Crystal & Method & Remark & Bond dissociation energy at 0 K [eV] \\
\hline
SnCl(OH) + Cl channel of gas-phase SnCl$_2$(OH) dissociation & CCSD(T)//ωB97X-D3(BJ) & not checked against measurements & 1.70 \\
CHF + Cl channel of gas-phase CHFCl dissociation & PBE0-D3(BJ)//ωB97X-D3(BJ) & not checked against measurements & 3.80 \\